Q: What does DFT-HSE06 give for a hafnium-for-zirconium substitution (site 1 of 2) in ZrCo<sub>3</sub>B<sub>2</sub> in R-3m (1 out of 6)?
A: The substitution energy is -0.11 eV.

Q: What does PBEsol+D3(BJ) give for a thallium-for-tin substitution in Cs<sub>2</sub>SrSn<sub>2</sub>S<sub>4</sub> in C2/m (1 out of 6) (remark: doubtful: it includes the strain energy of another functional's geometry)?
A: The substitution energy is 0.65 eV.